Simulation summary

## hydrogen interstitial (H_i) in the vicinity of the monolayer MoS2/a-HfO2 interface, 0.4 Å into monolayer MoS2 from interface 2, bonded to 1 O in charge state +1 and to 1 Hf in charge state -1
r²SCAN+rVV10 results
remark: one site in one model; shallow levels aren't counted
q (stable for all E_F in the 1L-MoS2 gap): 1 e

## V_O near the interface of amorphous Al2O3 deposited on monolayer MoS2, 2.8 Å deep in the a-Al2O3 layer measured from interface 2, bonded to 3 Al
HSE06+D3(BJ) results
remark: one site in one model; shallow levels aren't counted; a nearby site is lower; a lower state of another sort isn't counted; a lower structure may be missing
q (stable for all E_F in the 1L-MoS2 gap): 2 e